DFT results

| Crystal | Symmetry | System | Functional | Result |
|---|---|---|---|---|
| Mn5Pt2Pd3 | P2/m | ε_biax = +3.6% in the (010) plane, all other strains zero | SevenNet-0 (machine-learned potential) | strain energy 39.19 meV/atom; mean in-plane normal stress in the tension-positive convention 10.91 GPa |
| TaNbSb2O10 | Pm | - | MACE-MPA-0+D3(BJ) (machine-learned potential) | lowest q = 0 optical phonon frequency ν_opt (minus sign if imaginary) -134.4 1/cm |